Calculated properties

PBEsol run on Sn2ScTaO6 (Fm-3m), at 20 GPa finished: hole effective mass (harmonic mean over directions) = 0.324 m_e
PBEsol run on InAlO3 (R3c), under biaxial strain of +0.8% in the (0001) plane (remark: doubtful) finished: hole effective mass (harmonic mean over directions) = 3.191 m_e
r2SCAN run on InSc2N3 (P-3m1), uniaxial strain ∥ [0001]: +2% finished: hole effective mass (harmonic mean over directions) = 0.423 m_e, total energy per atom referenced to zero strain = 5.364 meV per atom, uniaxial normal stress (compression negative) = 7.326 GPa
LDA run on WMoTe4 (P-6m2), at 6 GPa finished: hole effective mass (harmonic mean over directions) = 1.175 m_e